DFT results

monoclinic HfO2 (P21/c), Sr on Hf's site next to interstitial Cu, charge 0, spin 1/2, about C1 symmetry, nucleus: O with 1 Cu at 1.91 Å, 2 Hf at 2.04 to 2.14 Å and 1 Sr at 2.36 Å, 1.91 Å from the atom with the most spin by r2SCAN on HSE06 geometries -> e²qQ/h for ¹⁷O -4.44 MHz, net spin within the atom's Voronoi cell 0.103 electrons